DFT results

Calculations on the reactant complex of the gas-phase ligand exchange V(N(CH3)2)4 + AlCl3 → V(N(CH3)2)3Cl + Al(N(CH3)2)Cl2 (doublet state) with r2SCAN-D4//ωB97X-D3(BJ) (remark: not checked against measurements) yield an enthalpy change from the free reactants at 298 K of -170.5 kJ mol⁻¹.
Calculations on an intermediate of the gas-phase protolysis Ru(Me-amd)2(CO)2 + HCl → Ru(Me-amd)Cl(CO)2 + HMe-amd (singlet, whose only reacting bonds are the old Ru-N and the new H-N; HMe-amd: N,N'-dimethylacetamidine, Me-amd: N,N'-dimethylacetamidinate) with r2SCAN-D4//ωB97X-D3(BJ) (remark: not checked against measurements) yield an enthalpy change from the free reactants at 298 K of -41.2 kJ mol⁻¹.
Calculations on the post-reaction complex of the gas-phase protolysis MoCl4F + HF → MoCl3F2 + HCl (doublet state) with r2SCAN-D4//ωB97X-D3(BJ) (remark: not checked against measurements) yield an enthalpy change from the free reactants at 298 K of -40.2 kJ mol⁻¹.
With PW6B95-D3(BJ)//ωB97X-D3(BJ), we obtain for the reactant complex of the gas-phase protolysis W(OH)3Br2 + H2O → W(OH)4Br + HBr (doublet) (remark: not checked against measurements; strong spin-orbit coupling is left out) an enthalpy change from the free reactants at 298 K of -59.8 kJ mol⁻¹.